Within ωB97M-V/SMD//B3LYP-D4, the fifth transition state in the aqueous cleavage of the Si-N bond of Si(OSiH3)2(NH2)-NHSiH3 (a cluster model of silicon oxynitride) by HF with H3PO4 (3 further explicit waters, etchant at 1 mol/L, its parts already together, associative path; at this point: Si-O forms) is found to have a Wiberg bond index of the Si–N bond to the leaving group of 0.48, an IAO net charge q(Si) of the central atom of 1.88 e, an IAO-derived partial atomic charge on the N being displaced of -0.92 e and a Wiberg bond index of the forming Si–O bond of 0.07.

The reaction F* + H* → HF(g) (recombinative desorption) at facing atoms of two dimer rows (Si-F and Si-H) on otherwise clean Si(001)-2×1 (2.36 nm² cell) was studied in transition-state theory on RPBE//r2SCAN+rVV10 (remark: r2SCAN+rVV10 missed its lab check on barriers; a state with two lone dangling bonds may have a lower, spin-polarized form), where its lg(k/s⁻¹) at 400 °C equals -5.3, its lg(k/s⁻¹) at 600 °C equals -0.9, its lg(k/s⁻¹) at 800 °C equals 1.8 and its lg(k/s⁻¹) at 1000 °C equals 3.7.

Within r²SCAN, the B-Ga pair (BSi–GaSi) in 4H-SiC in P63mc, hexagonal (4H polytype, charge -1, C1 symmetry, local vibrational mode: the 2nd highest of 3, in a phonon gap) (remark: its lab check passed, but had no case like this) is found to have a harmonic frequency ω of 672 1/cm, a vibrational wavenumber in the harmonic approximation using a cell with 96 sites and a single k point of 684 1/cm and a harmonic LVM frequency for ¹⁰B instead of ¹¹B at the defect B site of 678 1/cm.

the reaction Ir(EtCp)(chd)* → Ir(EtCp)* + chd* on Ir(111) precovered with 5.6 CO per nm² (1.61 nm² cell, chd: 1,3-cyclohexadiene) was studied in harmonic transition-state theory on optB88-vdW//rev-vdW-DF2 (remark: the same calculation in rev-vdW-DF2 missed its lab check on clean surfaces' barriers; the barrier may be too high, as the path starts above the reactants' lowest state; any barrier to entering the layer is left out; DFT didn't follow the whole path; may be too fast, as any rise to the separated fragments isn't counted), where its log10 of the unblocked reaction probability per gas-surface encounter at 300 °C (no blocking by the layer) equals -4.9.

an O vacancy near the interface of SiO2 on both polar faces of 4H-SiC (2.6 Å into the amorphous SiO2 from interface 1, the Si face (0001) of 4H-SiC against SiO2) was studied in TASK (remark: one site in one model; the same calculation in HSE06 missed its lab check), where its +2/0 trap level above the valence band edge of 4H-SiC equals 0.22 eV.

An In atom (bonded to 6 O at 2.12 to 2.36 Å) in indium zinc oxide (amorphous, 5 In per 1 Zn) (defect-free, melt-quenched sample 3) was studied in LAK on r2SCAN geometries (remark: such values missed their lab check, which had only other elements; a learned potential made the glass; the sign means little, as η is near 1), where its C_Q(¹¹⁵In) equals 94 MHz.

Within rev-vdW-DF2, the surface reaction WOCl4_ad → WOCl3_ad + Cl_ad on Si-terminated WSi2(112) (tetragonal phase) in the presence of 5.6 coadsorbed I per nm² (slab area 1.24 × 10⁻¹⁴ cm² per cell) (remark: this method missed its lab check on clean surfaces' barriers; the layer has a lower arrangement that the search missed; the barrier may be too high, as the path starts above the reactants' lowest state; the saddle has no imaginary mode on a rigid slab; the surface itself rearranges; the layer rearranges into a higher form than its reference, and a lower one may exist; may include a further rebuilding of the surface; it binds differently on the clean surface; the clean surface's value is doubtful) is found to have an ETS(covered) − ETS(clean), both relative to the gas phase of 2.06 eV.

a single Zn adatom on clean GaAs(110) was studied in rev-vdW-DF2 (remark: the same calculation in r2SCAN+rVV10 missed its lab check on metal adatoms), where its adsorption energy relative to the free atom (negative = bound) equals -0.672 eV.

Within r2SCAN+rVV10 on r2SCAN geometries, interstitially incorporated Co in amorphous GeSe (total cell charge 0, mean over cells of the lowest-energy site) (remark: not checked against measurements; a learned potential made the glass; an electronic state is unsure) is found to have an insertion energy relative to bulk Co of -0.20 eV and an incorporation energy relative to an isolated Co atom of -5.09 eV.

Within rev-vdW-DF2, the reaction Ti(CH3)Cl2* → Ti(CH3)Cl* + Cl* on N/Ti-terminated TiN(100) (remark: this method puts whole depositions too far uphill) is found to have a ΔE of reaction with adsorbates at infinite separation of 0.69 eV.

Within HISS + transition-state theory with r2SCAN prefactors, oxygen vacancy (V_O) in amorphous indium zinc oxide with In:Zn = 1:1 (average over sites) (remark: a learned potential made the glass; not checked against measurements; only 8 of 28 sites gave a value; in r2SCAN it would probably ionise first at most sites; a larger cell would probably lower r2SCAN's barrier at most sites) is found to have a log10 vacancy hopping rate [s⁻¹], lowest-Ea jump, charge 0, 100 °C of -14.5, a log10 vacancy hopping rate [s⁻¹], lowest-Ea jump, charge 0, 250 °C of -6.4 and a log10 vacancy hopping rate [s⁻¹], lowest-Ea jump, charge 0, 400 °C of -2.0.

Within r²SCAN, an O atom (bonded to 1 Ga and 2 Zn; 2.61 Å from the defect) at an O vacancy holding one H (charge -1; as H on metal; the missing O was bonded to 1 Ga and 3 Zn; nearest metals Ga at 1.7 Å, Zn at 1.8 Å, Zn at 2.3 Å, Zn at 2.6 Å and Zn at 3.1 Å) in gallium zinc oxide (amorphous, 1 Ga per 5 Zn) (remark: not checked against measurements; a learned potential made the glass; it may ionize in a larger cell; metals trap two of the electrons, and in HSE06 such forms are almost never as stable as charge +1; without the cell's charged background, about 0.2 eV higher per unit of positive charge; with the core hole its sign may differ) is found to have an initial-state oxygen 1s core-electron binding energy minus its mean value in the film without defects of -0.12 eV and an initial-state contribution to the O 1s binding energy shift, referenced to the same atom with no defect present of 0.27 eV.

Cleavage along the (100) plane of cubic AlSb in F-43m, cubic (fracture surfaces ending in Al and Sb layers respectively, originally 1.54 Å apart) was studied in r²SCAN, where its bonds cut per unit area of the cleavage plane equals 10.5 per nm² and its elastic stiffness C′_33 (x′_3 along the plane normal) equals 86 GPa.

the reaction Ru(dmbd)(CO)2* → Ru(dmbd)(CO)* + CO* on Ru(10-15) (dmbd: 2,3-dimethylbutadiene) was studied in harmonic transition-state theory on r2SCAN+rVV10//rev-vdW-DF2 (remark: the same calculation in rev-vdW-DF2 missed its lab check on barriers; the path may not begin at the reactant's pose; no saddle, as the path falls straight to the products), where its log10 of the reverse rate constant in s⁻¹ at 300 °C, per site at unit coverages equals 11.9.

the reaction HCOOH* → HCO* + OH* on Rh(211) precovered with 1.7 (EtCp) per nm² (1.78 nm² cell) was studied in r2SCAN+rVV10//rev-vdW-DF2 (remark: the same calculation in rev-vdW-DF2 missed its lab check on clean surfaces' barriers; any barrier to entering the layer is left out; the slab's lower magnetic state isn't used), where its ETS − E(gas-phase reactant) equals -0.64 eV.

the reaction SiH3CH3* → SiH2CH3* + H* on Si-terminated NbSi2(10-12) precovered with 6.5 Br per nm² (1.53 nm² cell) was studied in harmonic transition-state theory on rev-vdW-DF2 (remark: this method missed its lab check on clean surfaces' barriers; the surface itself rearranges), where its log10 of the reverse rate constant in s⁻¹ at 300 °C, per site at unit coverages equals 6.7 and its log10 of the unblocked reaction probability per gas-surface encounter at 300 °C (no blocking by the layer) equals -6.8.

Within DD-PBE0 on HSE06 geometries, the Al-Y pair (AlZr–YHf) in ordered Hf0.5Zr0.5O2 in Pc, monoclinic (polar orthorhombic phase, Hf and Zr in alternate (001) planes, charge -1, spin 1/2, about C1 symmetry, nucleus: Y with 7 O at 2.14 to 2.43 Å, part of the defect, 2.43 Å from the atom with the most spin) (remark: this charge is never the stable one; the isotropic part lacks core polarization) is found to have an A_iso(⁸⁹Y) of 1.00 MHz and an anisotropic ⁸⁹Y hyperfine parameter b (A∥ = a + 2b) of -0.51 MHz.

Ru diffusion via vacancies in cubic OsAl in Pm-3m, cubic (Os-site species + V_Os pair, chemical-potential range cut off by elemental precipitation or spontaneous vacancies, stability against other compounds not imposed) was studied in RPBE on r2SCAN geometries (remark: the same calculation in r2SCAN missed its lab check; an upper bound; diffusion in real samples may be far faster), where its diffusion activation energy at the equilibrium vacancy concentration under Os-rich conditions equals 3.94 eV and its diffusion activation energy at the equilibrium vacancy concentration under Al-rich conditions equals 3.22 eV.

Within r²SCAN, interstitial H in amorphous In2O3 (in cells of 150 atoms) (sample-averaged value) (remark: a learned potential made the glass; the activation energy is too high, to judge by measurements on In-Ga-Zn oxides) is found to have a minimax barrier for long-range diffusion starting at the lowest-energy site, charge state +1 of 1.33 eV.

gaseous SnMe3(NCO) (name: (isocyanato)trimethyltin) was studied in binary-encounter-Bethe (BEB) theory on G0W0 levels//ωB97X-D3(BJ) (remark: not checked against measurements), where its total ionization cross section at an incident electron energy of 12 eV equals 0.520 Å², its total ionization cross section at an incident electron energy of 15 eV equals 1.97 Å², its total ionization cross section at an incident electron energy of 20 eV equals 6.13 Å², its total ionization cross section at an incident electron energy of 30 eV equals 12.1 Å², its total ionization cross section at an incident electron energy of 50 eV equals 16.9 Å² and its total ionization cross section at an incident electron energy of 70 eV equals 18.0 Å².

a freestanding HfO2 membrane with (011) faces and 5 cation layers, derived from the polar oIII polymorph (Pca2_1) (polar axis [001], no adsorbates) was studied in PBEsol on r2SCAN+rVV10 geometries (remark: not checked against measurements; it may have no barrier to the lower form; only metastable), where its vacuum-level shift on going from the negatively to the positively polarised face equals -1.41 eV.

Within r2SCAN+rVV10//rev-vdW-DF2, Al(N(CH3)2)2(CH3) adsorbed on Al-terminated Al3Ti(110) precovered with 8.6 C per nm² (1.4 nm² cell) (remark: the same calculation in rev-vdW-DF2 missed its lab check on clean surfaces; the surface itself rearranges; the layer rearranges into a lower form than its reference; the layer has a lower arrangement that the search missed; may include a further rebuilding of the surface) is found to have a binding energy to the surface (negative if bound) of -4.55 eV and a shift in adsorption energy vs. the clean surface (positive if weaker) of -1.74 eV.

Within transition-state theory with Eckart tunneling on ωB97M-V//ωB97X-D3(BJ), the gas-phase oxidative addition of N2H4 to Ru(CH2CHCH2)2 to form Ru(CH2CHCH2)2(NH2)2 (remark: this method missed its lab check on rates; spin-contaminated; may be far slower at low pressure) is found to have a log10 rate constant (cm3 molecule-1 s-1, 100 °C, high-P limit) of -19.3, a log10 rate constant (cm3 molecule-1 s-1, 200 °C, high-P limit) of -18.4, a log10 rate constant (cm3 molecule-1 s-1, 300 °C, high-P limit) of -17.7 and a log10 rate constant (cm3 molecule-1 s-1, 400 °C, high-P limit) of -17.2.

a single W atom adsorbed at the B step edge (triangular microfacet) of Re(0001) was studied in transition-state theory on RPBE with r2SCAN+rVV10's prefactor (remark: the same calculation in r2SCAN+rVV10 missed its lab check on barriers), where its hopping rate per path for step descent at 25 °C equals 7.6e-14 s⁻¹, its hopping rate per path for step descent at 100 °C equals 1.1e-08 s⁻¹, its hopping rate per path for step descent at 250 °C equals 0.0076 s⁻¹ and its hopping rate per path for step descent at 400 °C equals 14 s⁻¹.